First-principles data

We ran PBEsol+SOC on monoclinic CoFCl (P2₁/m) and found that its net moment is 1.00 μB per atom. When orthorhombic Ir₂Fe₃Cr₃N₂ (Fmmm) is calculated with PBEsol (remark: doubtful), the net moment is 0.25 μB per atom. We ran PBEsol+SOC on BaSrFe2O6 (Fm-3m) and found that its net moment is 0.69 μB per atom. We ran r2SCAN+rVV10 on orthorhombic Sn₃Co₆TiZr₂ (Immm) and found that its net moment is 0.50 μB per atom. When rhombohedral Pt₃VY₂ (R3̄m) is calculated with HSE06, the net moment is 0.50 μB per atom. We ran optB88-vdW on orthorhombic NiCoMn₂Y₂Ge₄ (C222) and found that its net moment is 0.61 μB per atom. When orthorhombic V₂MgO₅ (Cmcm) is calculated with PBEsol+U, the net moment is 0.25 μB per atom. We ran r2SCAN on L12 Mn₃Ge (Pm3̄m) ((001) in-plane biaxial strain of +2%) and found that its net moment is 2.37 μB per atom. Measurements on unstrained Mn3Ge (D0_22, I4/mmm) find a saturation moment per atom of 0.23 μB (298 K, composition Mn3.4Ge). We ran HLE17 on Cu3Au-type Pt₃Mn ((110) in-plane biaxial strain of -1.6%) and found that its net moment is 1.22 μB per atom. When unstrained Pt3Mn (Cu3Au type, Pm-3m) is measured, the saturation moment per atom is 1.03 μB (77 K). When orthorhombic GaMn (Cmcm) (strained +1.2% in shear between [100] and [010]) is calculated with PBEsol, the net moment is 1.23 μB per atom. We ran PBEsol+U on rhombohedral Co₃CdO₄ (R3m) (remark: not the ground state) and found that its net moment is 1.12 μB per atom. We ran AM05 on orthorhombic CrHf₂N₃ (Immm) ((001) in-plane biaxial strain of -1.5%) and found that its net moment is 0.37 μB per atom. We ran PBEsol on Co8N (Fm-3m) (+4.5% shear strain between [001] and [110]) and found that its net moment is 1.22 μB per atom. When tetragonal Fe₂Pb₂OS₂F₂ (I4/mmm) is calculated with PBEsol+SOC, the net moment is 0.86 μB per atom. When monoclinic MoTeS₄ (P2/m) ((100) in-plane biaxial strain of +1%) is calculated with HSEsol, the net moment is 0.33 μB per atom. We ran HSE06 on MnNi3Ga2 (P-3m1) (-0.75% biaxial strain in the (0001) plane) and found that its net moment is 1.03 μB per atom. We ran AM05 on cubic AlCr (Pm3̄m) (remark: not the ground state) and found that its net moment is 1.33 μB per atom. When stannite copper manganese tin selenide (I4̄2m) ((001) in-plane biaxial strain of +2%) is calculated with optB88-vdW, the net moment is 0.61 μB per atom. When cubic CuMoFr₂I₆ (Fm3̄m) is calculated with PBE0 (remark: not the ground state), the net moment is 0.30 μB per atom. We ran r2SCAN on Co4Ni (Immm) (+2.4% biaxial strain in the (100) plane) and found that its net moment is 1.64 μB per atom. We ran WC on cubic PbCoIrMn (F4̄3m) (at 12 GPa) and found that its net moment is 1.26 μB per atom. When triclinic Cu₂BeMgF₈ (P1̄) is calculated with WC, the net moment is 0.17 μB per atom. We ran r2SCAN on trigonal VWS₂Se₂ (P3m1) and found that its net moment is 0.16 μB per atom. We ran r2SCAN on tetragonal FeHf₄ (I4/m) (at 6 GPa) and found that its net moment is 0.07 μB per atom. When cubic MnAl (manganese aluminum) (Pm3̄m) ((110) in-plane biaxial strain of -1.6%) is calculated with r2SCAN+SOC, the net moment is 1.60 μB per atom. When Mn3CrRu4 (Im-3m) is calculated with PBEsol, the net moment is 1.28 μB per atom. When hexagonal InMn (P6/mmm) is calculated with HSE06, the net moment is 2.00 μB per atom. When tetragonal InCu₂O₄ (I4₁/a) is calculated with PBEsol, the net moment is 0.05 μB per atom. We ran r2SCAN on Ti3Co2Cu (P4/mmm) and found that its net moment is 0.18 μB per atom. We ran HSE06 on cubic Cu₄WHf (F4̄3m) and found that its net moment is 0.58 μB per atom. We ran v2-sregTM on tetragonal Ga₂Ti₄VTa (I4/mmm) ((001) in-plane biaxial strain of -2%) and found that its net moment is 0.20 μB per atom. When MgMn2Se2Te (Imm2) is calculated with r2SCAN+rVV10 (remark: not the ground state), the net moment is 1.67 μB per atom.